Ga1 N1, beryllium-iron pair (BeGa–FeGa), charge 0, spin 3, about C1 symmetry, nucleus: Ga with 4 N at 1.94 to 1.96 Å, 3.22 Å from the atom with the most spin
functional: r2SCAN on HSE06 geometries
remark: a state with opposed spins is lower; not HSE06's ground state
⁶⁹Ga quadrupole coupling constant: 2.15 MHz
N↑ − N↓ in the atom's Voronoi cell: 0.011 electrons

protonolysis reaction Mo(CH₃O)Cl₄(g) + CH₃OH(g) → Mo(CH₃O)₂Cl₃(g) + HCl(g)
functional: ωB97X-D3(BJ)
length of the reacting Mo–Cl bond in the first reactant: 2.29 Å
Mayer bond order of the reacting Mo-Cl bond in the first reactant: 1.07
Mo partial charge in the first reactant (Hirshfeld scheme): 0.72 e
r(H-O) for the reacting bond of reactant 2: 0.96 Å
Mayer bond order of the reacting H-O bond in the second reactant: 0.98

O/Ru(101̄0) at a coverage of 13.1 atoms/nm², recoil ejection of RuO from the surface, kick along the outward normal to the group RuO as a whole with ligands that it shared with its neighbours, which has 8 Ru-Ru, 2 Ru-O and 2 O-Ru bonds to the surface and whose Ru lies 1.59 Å below the highest atom, 0.92 nm² cell at 0 K
functional: RPBE on r2SCAN geometries
remark: the same calculation in r2SCAN missed its lab check on differences between elements' cohesive energies
frozen-fragment dissociation energy for loss of neutral RuO: 7.54 eV

gaseous Ga(EtCp)Me, name: (ethylcyclopentadienyl)(methyl)gallium
functional: binary-encounter-Bethe (BEB) theory on G0W0 levels//ωB97X-D3(BJ)
remark: not checked against measurements
k_ion (Maxwellian electrons, k_BT = 2 eV): 1.4e-15 m³/s
k_ion (Maxwellian electrons, k_BT = 3 eV): 8e-15 m³/s
k_ion (Maxwellian electrons, k_BT = 5 eV): 4.2e-14 m³/s
k_ion (Maxwellian electrons, k_BT = 10 eV): 1.9e-13 m³/s

pristine Ir(111) slab, band of the rock of CH3 bonded to O (2 modes per cell) at the reacting site before the step OMe* + H* → MeOH (earlier: MeOH dissociates at a bond to H), 1.0 nm² cell
functional: rev-vdW-DF2
remark: such values missed their lab check in r2SCAN+rVV10
intensity-weighted harmonic frequency ΣI_iω_i/ΣI_i: 1096 cm^-1

Si, zinc-chromium pair (Zn_Si–Crᵢ), charge +1, spin 3/2, about C3v symmetry, nucleus: Si with 4 Si at 2.34 to 2.40 Å and 1 Cr at 2.57 Å, 2.57 Å from the atom with the most spin, mean of 3 alike
functional: PBEsol on HSE06 geometries
remark: may be spin-contaminated
N↑ − N↓ in the atom's Voronoi cell: 0.069 electrons

W in place of Al at the RuAl(110) / TiN(111) (Ti-terminated) coincidence interface, one solute atom per 1.64 nm², matched at 13:21 surface cells, rotated by 11.3°, TiN strained by 1.7% and -1.2%
functional: RPBE
remark: not checked against measurements; an idealized interface, with no sites tried inside the TiN
segregation energy at the most stable site, relative to a substitutional site in bulk RuAl (negative = favorable segregation): 0.10 eV

O3≡Si• dangling bond near the SiO₂/Si(110) interface, 4.3 Å into the amorphous SiO2 from interface 2, total charge 0, reaction: Si• + H2O → Si-OH + H
functional: DFT-r2SCAN
remark: one path at one site in one model; an end point may not be fully relaxed; the path dips below its end; not checked against measurements
energy of the final state relative to the initial state: -0.47 eV

Ni at the Σ9 (114)[1-10] symmetric tilt grain boundary in fcc Rh, substituting for Rh, 3.26 solute atoms per nm²
functional: LDA + Landauer transport
remark: the same calculation in r2SCAN missed its lab check on pure metals' clean boundaries; what a magnetic solute adds depends strongly on the functional; the functionals differ on the solute's moment; may not be converged; its magnetic state is unsure
impurity-induced excess boundary resistance (resistance × area): 0.003 fΩ m²
Sharvin-corrected specific resistance: 0.421 fΩ m²
average reflection probability R: 49.8 %
Landauer conductance per unit area: 1.184 ×10¹⁵ S/m²

Ga-site-doped InGaZnO₄ (R3m, Ce/(Ce + Ga) = 6.25 at.%, N_Ce = 7.7×10²⁰ cm⁻³), crystal with Ga and Zn in separate layers, periodic array of neutral dopants, at the undoped r2SCAN lattice, no spin-orbit coupling
functional: DFT-r2SCAN
remark: not checked against measurements; its carriers are neither clearly free nor bound
Ce contribution to the conduction band minimum: 4.3 %
CB edge exchange splitting (minority spin minus majority spin): 0.034 eV

β-Ga2O3 (C2/m), Rh on Ga's site, charge +2, spin 1, on the Ga site with 6 O at a mean 2.00 Å, about Cs symmetry, nucleus: Ga with 6 O at 1.91 to 2.10 Å, 3.12 Å from the atom with the most spin, mean of 2 alike
functional: DFT-HSE06
remark: the isotropic part lacks core polarization
isotropic hyperfine parameter a(⁶⁹Ga): -11.5 MHz
anisotropic part (A∥ − a_iso)/2 of the ⁶⁹Ga hyperfine interaction: 0.34 MHz

OH-terminated amorphous SiO₂ (4.1 OH nm⁻²), band of the symmetric C-H stretch of CH3 bonded to Si (2 modes per cell) at the reacting site after the step O-H* + SiMe3(OMe) → O-SiMe2(OMe)* + CH4, 1.5 nm² cell
functional: DFT-PBEsol
remark: one small patch, and a learned potential made the glass; the product may have lower forms
average length of the stretching bonds: 1.103 Å